Relaxed structures from a DFT study of O on P's site at the In core of the perfect 60° dislocation in InP (F-43m)

They can include metastable forms and reference structures, such as a clean host or a free molecule. Learned potentials proposed many of the starting structures, and made any amorphous part.

The defect in the dipole's cell (In288OP287, charge -1), relaxed in r2SCAN:
576
Lattice="19.6787 -20.5315 -0.9592 23.5939 20.5315 0.4259 0 0 16.707" pbc="T T T"
P 25.74 -0.453 -0.301
In 28.063 0.488 -0.308
P 23.947 -3.834 -0.052
In 19.049 -2.981 -0.062
P 16.708 -3.895 0.039
In 26.36 -2.96 -0.04
O 31.548 2.731 0.026
P 21.719 -7.251 0.125
P 29.096 -7.16 0.144
In 24.125 -6.393 0.097
P 31.59 -3.529 0.103
P 21.514 -17.534 0.203
In 23.972 -16.656 0.199
P 24.139 -14.086 0.22
In 26.584 -13.246 0.23
P 26.646 -10.657 0.194
In 21.78 -9.812 0.198
In 29.079 -9.777 0.223
In 16.895 -6.437 0.204
In 31.519 -6.182 0.203
P 11.418 -0.642 0.237
In 16.79 -16.689 0.263
P 16.946 -14.133 0.325
In 19.341 -13.244 0.255
P 19.381 -10.686 0.256
In 14.588 -9.892 0.387
P 14.539 -7.354 0.4
In 12.061 -3.096 0.448
In 34.212 -2.863 0.4
P 12.208 -10.788 0.517
In 9.825 -6.631 0.635
P 42.133 -0.465 0.574
In 37.43 0.432 0.62
P 34.968 -0.397 0.712
In 33.361 3.858 0.653
P 7.411 -7.352 0.76
P 9.802 -4.141 0.795
P 37.984 2.954 0.755
In 5.357 -2.94 0.925
P 33.35 6.396 0.944
In 35.773 7.209 0.863
P 6.038 -0.452 1.134
In 1.311 0.464 1.098
In 31.015 10.661 1.101
In 8.571 0.381 1.162
P 9.212 2.898 1.193
In 28.675 7.307 1.227
P 28.624 9.839 1.221
In 11.794 3.611 1.286
P 11.772 6.261 1.263
P 26.307 6.423 1.342
In 14.187 7.218 1.333
P 14.205 9.835 1.268
In 16.644 10.678 1.336
In 23.883 10.691 1.323
P 23.95 13.248 1.347
P 16.725 13.26 1.33
In 26.347 14.142 1.297
P 19.113 6.387 1.402
In 21.519 7.249 1.396
P 21.484 9.812 1.355
In 19.171 14.097 1.368
P 19.399 16.658 1.425
P 26.545 16.693 1.388
In 21.855 17.547 1.431
P 14.92 -0.562 1.475
P 16.857 2.953 1.46
P 24.127 2.967 1.513
In 19.266 3.821 1.499
In 26.481 3.881 1.463
In 17.261 0.4 1.645
P 22.155 -0.461 1.747
P 29.435 -0.231 1.759
In 24.519 0.432 1.759
In 31.173 1.658 1.939
P 20.284 -3.85 2.046
In 22.668 -2.986 2.01
P 27.728 -3.722 2.079
In 15.497 -3.015 2.109
In 30.171 -2.73 2.115
P 25.398 -7.213 2.195
In 20.486 -6.402 2.205
In 27.82 -6.312 2.213
P 17.93 -17.575 2.335
In 20.348 -16.661 2.296
P 20.524 -14.101 2.337
In 22.941 -13.224 2.308
P 23 -10.656 2.287
P 30.277 -10.71 2.323
In 18.179 -9.829 2.344
In 25.423 -9.792 2.274
P 18.107 -7.281 2.292
P 32.729 -7.143 2.311
In 15.778 -13.246 2.413
P 15.796 -10.707 2.462
In 13.353 -6.504 2.501
In 35.204 -6.375 2.455
P 13.22 -3.98 2.512
P 35.389 -3.803 2.498
In 11.032 -9.951 2.622
In 37.902 -2.99 2.557
P 11.009 -7.437 2.7
P 38.556 -0.486 2.685
In 41.003 0.427 2.669
In 33.711 0.703 2.716
In 36.822 3.919 2.808
In 6.287 -6.455 2.866
In 8.775 -3.184 2.912
P 34.409 3.175 2.871
P 36.982 6.441 2.938
P 6.374 -3.918 2.994
In 32.221 7.282 3.069
P 2.445 -0.432 3.18
In 4.914 0.46 3.217
P 5.478 2.992 3.243
In 29.958 3.854 3.173
P 32.21 9.81 3.153
P 9.523 -0.74 3.281
In 7.989 3.8 3.276
P 8.104 6.388 3.282
P 29.86 6.402 3.264
In 10.568 7.199 3.337
In 27.45 10.708 3.316
In 13.003 10.764 3.339
In 13.558 0.255 3.44
P 13.137 2.84 3.397
P 15.45 6.372 3.439
In 25.111 7.278 3.432
P 17.861 9.81 3.43
P 25.066 9.829 3.405
In 20.282 10.666 3.444
P 27.483 13.249 3.371
In 22.78 14.112 3.443
In 15.554 3.783 3.516
P 22.731 6.394 3.49
In 17.874 7.234 3.48
P 20.364 13.231 3.453
P 23.01 16.668 3.51
In 25.431 17.585 3.487
P 20.519 2.967 3.608
P 27.6 3.03 3.584
In 22.904 3.838 3.587
P 18.54 -0.459 3.777
In 20.913 0.423 3.802
In 28.068 0.52 3.782
P 25.753 -0.467 3.872
P 23.939 -3.844 4.123
In 19.052 -2.977 4.114
In 26.351 -2.974 4.131
P 16.711 -3.885 4.216
P 21.713 -7.257 4.299
P 29.095 -7.165 4.317
In 24.119 -6.402 4.269
P 31.577 -3.527 4.27
P 21.515 -17.537 4.374
In 16.748 -16.691 4.405
In 23.972 -16.657 4.373
P 24.138 -14.088 4.395
In 19.327 -13.249 4.425
In 26.584 -13.248 4.405
P 19.373 -10.69 4.427
P 26.646 -10.66 4.369
In 21.773 -9.818 4.371
In 29.079 -9.78 4.396
In 16.904 -6.424 4.38
In 31.518 -6.183 4.369
P 11.42 -0.646 4.413
P 16.93 -14.135 4.49
In 14.615 -9.858 4.564
P 14.549 -7.327 4.578
In 12.062 -3.1 4.621
In 34.195 -2.842 4.564
P 12.238 -10.723 4.7
P 42.14 -0.471 4.744
P 34.878 -0.34 4.748
In 37.372 0.441 4.732
In 9.825 -6.637 4.806
P 7.413 -7.364 4.928
P 37.928 2.962 4.873
P 9.803 -4.146 4.968
In 35.839 7.291 5.049
In 5.359 -2.94 5.101
In 33.391 4.048 5.06
P 33.427 6.559 5.159
P 6.04 -0.452 5.31
In 8.572 0.383 5.337
In 1.316 0.46 5.272
In 28.669 7.294 5.345
In 31.018 10.645 5.259
P 9.214 2.899 5.369
P 31.03 3.245 5.399
P 11.773 6.262 5.439
P 14.207 9.835 5.442
P 28.623 9.832 5.379
In 11.797 3.612 5.462
P 26.298 6.425 5.524
In 14.188 7.218 5.51
P 21.486 9.81 5.533
In 16.646 10.676 5.512
In 23.884 10.69 5.499
P 23.952 13.247 5.524
P 16.728 13.258 5.503
In 19.174 14.094 5.544
In 26.348 14.143 5.471
P 16.857 2.956 5.638
In 26.411 3.882 5.635
P 19.114 6.388 5.58
In 21.52 7.248 5.575
P 19.403 16.655 5.599
P 26.546 16.694 5.563
In 21.859 17.542 5.606
P 14.923 -0.555 5.653
P 24.075 2.957 5.709
In 19.267 3.822 5.678
In 17.265 0.404 5.824
P 22.161 -0.464 5.924
P 29.301 -0.396 5.938
In 24.527 0.428 5.927
P 20.283 -3.851 6.222
In 22.667 -2.989 6.186
P 27.685 -3.79 6.256
In 15.501 -3.007 6.286
In 30.125 -2.855 6.304
In 31.387 0.912 6.254
In 25.412 -9.812 6.45
P 25.376 -7.239 6.371
In 20.488 -6.402 6.381
In 27.799 -6.364 6.391
P 17.91 -17.569 6.48
In 20.335 -16.664 6.456
P 20.516 -14.105 6.506
In 22.934 -13.233 6.481
P 22.99 -10.666 6.462
P 30.277 -10.711 6.498
In 18.186 -9.827 6.522
P 18.11 -7.279 6.468
P 32.728 -7.141 6.481
In 15.796 -13.243 6.595
P 15.806 -10.703 6.639
In 35.202 -6.37 6.619
In 13.362 -6.486 6.681
P 13.223 -3.966 6.692
P 35.391 -3.791 6.65
In 37.906 -2.981 6.724
In 11.048 -9.917 6.806
P 38.528 -0.468 6.806
In 40.988 0.431 6.819
P 11.016 -7.409 6.881
In 6.291 -6.459 7.035
In 34.022 0.657 6.966
In 36.931 3.909 7.009
In 8.778 -3.184 7.085
P 34.547 3.146 7.112
P 37.006 6.438 7.118
P 6.377 -3.92 7.167
In 32.252 7.364 7.268
P 32.219 9.879 7.344
P 2.449 -0.435 7.356
In 4.917 0.459 7.393
P 5.48 2.992 7.418
P 9.523 -0.739 7.456
In 7.99 3.799 7.452
In 29.877 4.091 7.46
P 8.104 6.387 7.458
P 29.85 6.592 7.468
In 10.568 7.198 7.513
In 27.453 10.708 7.479
In 13.003 10.764 7.513
P 27.486 13.249 7.544
In 13.558 0.259 7.616
P 13.14 2.844 7.575
P 15.451 6.374 7.617
In 25.111 7.285 7.613
P 17.864 9.809 7.606
P 25.067 9.834 7.584
In 20.285 10.664 7.623
P 20.366 13.23 7.63
In 22.783 14.11 7.621
P 27.622 3.02 7.722
In 15.558 3.786 7.696
P 22.732 6.396 7.672
In 17.877 7.233 7.659
P 23.011 16.666 7.687
In 25.433 17.581 7.665
P 20.505 2.964 7.795
In 22.882 3.84 7.783
P 18.547 -0.456 7.956
In 20.923 0.422 7.981
In 28.079 0.508 8.004
P 25.759 -0.465 8.053
P 23.937 -3.843 8.301
In 19.055 -2.975 8.291
In 26.35 -2.982 8.31
In 24.12 -6.403 8.448
P 16.713 -3.882 8.393
P 21.511 -17.535 8.538
In 23.969 -16.659 8.544
P 26.642 -10.666 8.546
In 21.778 -9.815 8.55
P 21.714 -7.254 8.477
P 29.091 -7.18 8.496
P 31.577 -3.553 8.454
In 16.811 -16.684 8.593
P 24.134 -14.09 8.57
In 26.581 -13.253 8.581
In 19.344 -13.243 8.603
P 19.38 -10.686 8.606
In 29.077 -9.792 8.575
In 16.909 -6.421 8.557
In 31.518 -6.207 8.551
P 11.418 -0.635 8.59
P 16.951 -14.129 8.671
In 14.623 -9.854 8.74
In 34.211 -2.892 8.742
P 14.554 -7.324 8.755
In 12.064 -3.088 8.802
P 12.246 -10.72 8.876
P 42.131 -0.461 8.901
In 37.483 0.43 8.933
In 9.829 -6.621 8.988
P 35.025 -0.425 8.996
P 7.414 -7.336 9.113
P 9.805 -4.132 9.149
P 38.012 2.952 9.076
In 33.453 4.047 9.23
In 35.855 7.293 9.224
In 5.359 -2.942 9.275
P 33.441 6.557 9.335
In 1.311 0.463 9.439
P 6.038 -0.453 9.488
In 8.571 0.381 9.514
P 9.211 2.898 9.546
P 31.096 3.185 9.468
In 31.02 10.678 9.451
In 11.794 3.612 9.639
P 11.771 6.261 9.615
In 28.647 7.378 9.568
P 14.205 9.836 9.618
P 28.615 9.896 9.577
P 26.307 6.427 9.701
In 14.186 7.219 9.686
P 21.489 9.813 9.714
In 16.644 10.677 9.683
In 23.889 10.691 9.682
P 23.954 13.248 9.705
P 16.725 13.26 9.67
In 19.172 14.098 9.716
In 26.353 14.136 9.651
P 26.548 16.689 9.742
P 14.923 -0.553 9.829
P 16.86 2.959 9.821
In 26.438 3.88 9.805
P 19.117 6.39 9.761
In 21.523 7.25 9.758
P 19.402 16.661 9.767
In 21.859 17.549 9.779
P 24.1 2.96 9.883
In 19.271 3.825 9.869
In 17.265 0.406 9.999
P 22.177 -0.456 10.106
P 29.316 -0.401 10.144
In 24.548 0.43 10.119
P 20.287 -3.846 10.4
P 27.685 -3.791 10.435
In 22.67 -2.984 10.366
In 31.439 0.854 10.399
P 25.377 -7.237 10.549
In 15.504 -3.005 10.464
In 30.129 -2.872 10.487
In 20.366 -16.659 10.638
P 22.993 -10.663 10.641
In 25.414 -9.81 10.628
P 18.114 -7.275 10.646
In 20.492 -6.397 10.56
In 27.799 -6.366 10.568
P 17.954 -17.571 10.668
P 20.525 -14.1 10.688
In 22.941 -13.229 10.66
P 30.274 -10.716 10.678
In 18.193 -9.822 10.7
P 32.726 -7.151 10.667
In 15.811 -13.238 10.773
P 15.813 -10.699 10.816
In 35.204 -6.395 10.799
P 35.4 -3.825 10.832
In 13.365 -6.485 10.857
P 13.225 -3.964 10.869
In 37.912 -2.995 10.904
In 11.053 -9.916 10.981
P 38.59 -0.493 11.009
In 41.031 0.43 11.007
P 11.019 -7.407 11.057
In 34.074 0.66 11.126
In 6.287 -6.447 11.221
In 36.975 3.914 11.184
P 6.374 -3.912 11.348
In 8.775 -3.18 11.267
P 34.593 3.145 11.277
P 37.021 6.442 11.293
In 32.266 7.361 11.444
P 2.436 -0.428 11.531
In 29.92 4.061 11.538
P 32.224 9.876 11.52
P 9.523 -0.736 11.636
In 4.909 0.459 11.569
P 5.471 2.992 11.594
In 7.984 3.797 11.629
P 8.101 6.384 11.635
P 29.869 6.568 11.627
In 10.566 7.194 11.691
In 27.45 10.715 11.692
In 13.001 10.757 11.693
P 27.484 13.255 11.736
In 13.557 0.258 11.793
P 13.135 2.843 11.752
P 15.448 6.375 11.793
In 17.873 7.239 11.835
In 25.123 7.276 11.797
P 17.859 9.815 11.782
P 25.07 9.827 11.767
In 20.281 10.672 11.797
P 20.362 13.238 11.805
In 22.78 14.117 11.797
In 25.432 17.585 11.84
P 27.658 3.023 11.891
In 15.552 3.786 11.872
P 22.741 6.396 11.853
P 23.007 16.675 11.864
P 20.538 2.974 11.977
In 22.929 3.842 11.975
P 18.546 -0.453 12.13
P 25.805 -0.445 12.24
In 20.92 0.428 12.153
In 28.142 0.521 12.243
P 23.945 -3.833 12.479
In 19.057 -2.971 12.469
In 26.358 -2.967 12.493
In 24.125 -6.394 12.627
P 16.715 -3.88 12.57
P 31.576 -3.549 12.638
P 21.513 -17.533 12.731
In 23.971 -16.658 12.728
P 24.137 -14.089 12.749
P 26.644 -10.663 12.724
In 21.781 -9.81 12.729
P 21.718 -7.249 12.656
P 29.092 -7.175 12.675
In 16.911 -6.419 12.734
In 31.517 -6.201 12.734
In 16.84 -16.682 12.769
In 26.583 -13.251 12.76
In 19.347 -13.239 12.784
P 19.382 -10.682 12.786
In 29.078 -9.788 12.754
P 11.419 -0.638 12.769
P 16.954 -14.126 12.854
In 14.627 -9.853 12.916
P 14.556 -7.322 12.932
In 34.212 -2.915 12.912
In 12.063 -3.092 12.979
P 12.25 -10.719 13.051
P 35.064 -0.466 13.134
P 42.133 -0.46 13.105
In 37.511 0.425 13.109
In 9.828 -6.627 13.165
P 38.049 2.946 13.245
P 7.412 -7.342 13.29
P 9.804 -4.137 13.326
In 33.484 4.042 13.378
In 35.865 7.295 13.397
In 5.356 -2.938 13.457
P 31.137 3.176 13.544
P 33.456 6.554 13.509
In 1.313 0.464 13.628
In 31.018 10.672 13.624
P 6.033 -0.45 13.664
In 8.568 0.382 13.692
P 9.209 2.899 13.724
In 11.791 3.611 13.816
P 11.77 6.261 13.794
In 28.684 7.308 13.762
P 14.204 9.835 13.799
P 28.63 9.842 13.762
In 26.346 14.147 13.834
P 19.114 6.391 13.934
P 26.323 6.416 13.884
In 14.185 7.218 13.864
In 21.519 7.253 13.93
P 21.483 9.815 13.887
In 16.644 10.677 13.865
In 23.882 10.694 13.855
P 16.724 13.259 13.859
P 23.949 13.251 13.879
In 19.17 14.098 13.898
P 26.543 16.697 13.921
P 14.922 -0.557 14.005
P 16.858 2.957 13.992
In 19.267 3.825 14.034
In 26.541 3.876 14.026
P 19.4 16.661 13.955
In 21.857 17.551 13.96
P 24.173 2.976 14.074
In 17.263 0.404 14.175
P 22.168 -0.453 14.273
In 24.535 0.435 14.278
P 29.409 -0.305 14.383
In 22.673 -2.98 14.543
P 20.289 -3.844 14.578
P 27.708 -3.756 14.612
In 15.501 -3.009 14.641
P 25.388 -7.223 14.726
In 20.492 -6.396 14.738
In 27.81 -6.338 14.744
In 30.149 -2.798 14.671
In 20.352 -16.661 14.828
In 22.941 -13.226 14.838
P 22.997 -10.659 14.818
In 25.419 -9.8 14.805
P 18.113 -7.276 14.824
P 32.727 -7.144 14.847
P 17.932 -17.568 14.87
P 20.525 -14.1 14.868
P 30.276 -10.71 14.857
In 18.189 -9.823 14.88
In 31.504 1.039 14.874
In 15.804 -13.237 14.956
P 15.807 -10.701 14.995
In 13.363 -6.49 15.035
In 35.203 -6.38 14.986
P 13.223 -3.969 15.045
P 35.392 -3.806 15.027
In 37.905 -2.985 15.087
In 11.052 -9.922 15.157
P 11.017 -7.414 15.235
P 38.55 -0.477 15.226
In 41.003 0.433 15.202
In 34.14 0.577 15.265
In 37.018 3.92 15.348
In 6.286 -6.455 15.398
In 8.774 -3.184 15.443
P 34.672 3.075 15.364
P 6.373 -3.918 15.525
P 37.014 6.441 15.474
In 32.266 7.375 15.606
P 2.442 -0.429 15.714
In 4.912 0.461 15.75
In 30.099 3.986 15.73
P 32.222 9.881 15.696
P 9.521 -0.74 15.811
P 5.476 2.993 15.775
In 7.987 3.8 15.808
P 8.103 6.387 15.814
P 29.904 6.497 15.843
P 13.136 2.84 15.928
In 10.567 7.198 15.869
P 25.066 9.829 15.936
In 27.452 10.704 15.855
In 13.003 10.763 15.872
P 27.484 13.246 15.906
In 13.557 0.255 15.97
In 15.552 3.784 16.047
P 15.448 6.373 15.969
P 22.735 6.395 16.02
In 17.872 7.235 16.011
In 25.116 7.279 15.965
P 17.859 9.812 15.96
In 20.28 10.669 15.975
P 20.361 13.234 15.984
In 22.778 14.115 15.975
P 23.007 16.672 16.042
In 25.429 17.588 16.02
P 20.524 2.968 16.139
P 27.789 3.033 16.133
In 22.909 3.839 16.125
P 18.541 -0.461 16.306
In 20.916 0.423 16.328
